Computed values

We ran PBEsol on r²SCAN geometries on Co diffusion by exchange with a vacancy in Ni3Si (space group No. 221) (at a Ni lattice site with a paired Ni vacancy, rich limits bounded by the pure elements or by spontaneously forming vacancies, no competing compounds included) (remark: the same calculation in r2SCAN missed its lab check; an upper bound; diffusion in real samples may be far faster) and found that its activation energy of diffusion with equilibrium vacancies (Ni-rich) is 2.94 eV and its activation energy of diffusion with equilibrium vacancies (Si-rich) is 2.23 eV.
We ran optB86b-vdW on r²SCAN geometries on Be diffusion by exchange with a vacancy in Ta (space group No. 229) (on the Ta sublattice, in a pair with one Ta vacancy) (remark: the same calculation in r2SCAN missed its lab check on differences between solutes) and found that its activation energy of diffusion with equilibrium vacancies is 3.61 eV and its activation energy of diffusion at a fixed vacancy concentration is 0.43 eV.
When Ga migration by the vacancy mechanism in MoN (space group Pnma) (on Mo's site, paired with a vacancy of Mo, axes b < c < a, rich limits set by the pure elements or spontaneous vacancies, ignoring other compounds) is calculated with PBEsol on r²SCAN geometries (remark: the same calculation in r2SCAN missed its lab check; the perfect host can distort, which makes this less sure; a structure wasn't relaxed in its final electronic state; diffusion in real samples may be far faster), the activation energy of diffusion with equilibrium vacancies (Mo-rich) is 3.96 eV and the activation energy of diffusion with equilibrium vacancies (N-rich) is 2.89 eV.
We ran r2SCAN on Ir diffusion by exchange with a vacancy in Pd2Si (space group No. 189) (at a Pd lattice site with a paired Pd vacancy, rich limits bounded by the pure elements or by spontaneously forming vacancies, no competing compounds included) (remark: this method missed its lab check; diffusion in real samples may be far faster) and found that its activation energy of diffusion with equilibrium vacancies (Pd-rich) is 2.89 eV and its activation energy of diffusion with equilibrium vacancies (Si-rich) is 1.85 eV.
When Fe diffusion by exchange with a vacancy in RhAl (space group No. 221) (at a Rh lattice site with a paired Rh vacancy, rich limits bounded by the pure elements or by spontaneously forming vacancies, no competing compounds included) is calculated with PBEsol on r²SCAN geometries (remark: the same calculation in r2SCAN missed its lab check; an upper bound; diffusion in real samples may be far faster), the activation energy of diffusion with equilibrium vacancies (Rh-rich) is 5.92 eV and the activation energy of diffusion with equilibrium vacancies (Al-rich) is 3.99 eV.
We ran r2SCAN on Be migration by the vacancy mechanism in TiAlN2 (space group I41/amd) (an ordered alloy, on N's site, paired with a vacancy of N) (remark: this method missed its lab check; diffusion in real samples may be far faster) and found that its activation energy of diffusion with equilibrium vacancies (against N2) is 5.94 eV.
We ran RPBE on r²SCAN geometries on La migration by the vacancy mechanism in Mo3Si (space group Pm-3n) (on Mo's site, paired with a vacancy of Mo, rich limits set by the pure elements or spontaneous vacancies, ignoring other compounds) (remark: the same calculation in r2SCAN missed its lab check; diffusion in real samples may be far faster) and found that its activation energy of diffusion with equilibrium vacancies (Mo-rich) is 3.70 eV and its activation energy of diffusion with equilibrium vacancies (Si-rich) is 3.29 eV.
We ran optB86b-vdW on r²SCAN geometries on Be migration by the vacancy mechanism in Ir (space group Fm-3m) (on Ir's site, paired with a vacancy of Ir) (remark: the same calculation in r2SCAN missed its lab check on differences between solutes) and found that its activation energy of diffusion with equilibrium vacancies is 3.53 eV and its activation energy of diffusion at a fixed vacancy concentration is 1.78 eV.
When In migration by the vacancy mechanism in ZrC (space group Fm-3m) (on C's site, paired with a vacancy of C, rich limits set by the pure elements or spontaneous vacancies, ignoring other compounds) is calculated with PBEsol on r²SCAN geometries (remark: the same calculation in r2SCAN missed its lab check; diffusion in real samples may be far faster), the activation energy of diffusion with equilibrium vacancies (Zr-rich) is 3.28 eV and the activation energy of diffusion with equilibrium vacancies (C-rich) is 4.24 eV.
We ran optB86b-vdW on r²SCAN geometries on vanadium diffusion by exchange with a vacancy in TaN (space group No. 189) (at a Ta lattice site with a paired Ta vacancy, rich limits bounded by the pure elements or by spontaneously forming vacancies, no competing compounds included) (remark: the same calculation in r2SCAN missed its lab check; may not be converged with the cell's size; diffusion in real samples may be far faster) and found that its activation energy of diffusion with equilibrium vacancies (Ta-rich) is 6.71 eV and its activation energy of diffusion with equilibrium vacancies (N-rich) is 4.03 eV.
We ran RPBE on r²SCAN geometries on Li diffusion by exchange with a vacancy in Ag (space group No. 225) (on the Ag sublattice, in a pair with one Ag vacancy) (remark: the same calculation in r2SCAN missed its lab check on differences between solutes) and found that its activation energy of diffusion with equilibrium vacancies is 1.17 eV and its activation energy of diffusion at a fixed vacancy concentration is 0.54 eV.
When Os diffusion by exchange with a vacancy in WC (space group No. 187) (at a W lattice site with a paired W vacancy, rich limits bounded by the pure elements or by spontaneously forming vacancies, no competing compounds included) is calculated with RPBE on r²SCAN geometries (remark: the same calculation in r2SCAN missed its lab check; diffusion in real samples may be far faster), the activation energy of diffusion with equilibrium vacancies (W-rich) is 9.85 eV and the activation energy of diffusion with equilibrium vacancies (C-rich) is 9.45 eV.
We ran r2SCAN on Be diffusion by exchange with a vacancy in HfB2 (space group No. 191) (at a Hf lattice site with a paired Hf vacancy, rich limits bounded by the pure elements or by spontaneously forming vacancies, no competing compounds included) (remark: this method missed its lab check; may not be converged with the cell's size; diffusion in real samples may be far faster) and found that its activation energy of diffusion with equilibrium vacancies (Hf-rich) is 9.32 eV and its activation energy of diffusion with equilibrium vacancies (B-rich) is 6.11 eV.
We ran r2SCAN on La migration by the vacancy mechanism in RuSi (space group Pm-3m) (on Si's site, paired with a vacancy of Si, rich limits set by the pure elements or spontaneous vacancies, ignoring other compounds) (remark: this method missed its lab check; diffusion in real samples may be far faster) and found that its activation energy of diffusion with equilibrium vacancies (Ru-rich) is 1.51 eV and its activation energy of diffusion with equilibrium vacancies (Si-rich) is 1.78 eV.
We ran r2SCAN on Bi diffusion by exchange with a vacancy in W2C (space group No. 162) (at a W lattice site with a paired W vacancy, rich limits bounded by the pure elements or by spontaneously forming vacancies, no competing compounds included) (remark: this method missed its lab check; diffusion in real samples may be far faster) and found that its activation energy of diffusion with equilibrium vacancies (W-rich) is 3.28 eV and its activation energy of diffusion with equilibrium vacancies (C-rich) is 3.24 eV.
When Ta diffusion by exchange with a vacancy in Ti2CN (space group No. 141) (ordered alloy, substitutional on the Ti site, paired with a Ti vacancy) is calculated with optB86b-vdW on r²SCAN geometries (remark: the same calculation in r2SCAN missed its lab check; diffusion in real samples may be far faster), the activation energy of diffusion with equilibrium vacancies (against bulk Ti) is 10.41 eV.